Calculated properties

Pt-Cu-Al compound PtCu₂Al₂ (space group C2/m), (0 0 1) facet, 17.8 Å thick | PBEsol | density of states within about 0.2 eV of the Fermi energy 0.306 states/eV per atom
Fe-Co-Pd compound Fe₂CoPd (space group P4/mmm), (1 1 0) facet, 3.9 Å thick | PBE | vacuum work function 4.60 eV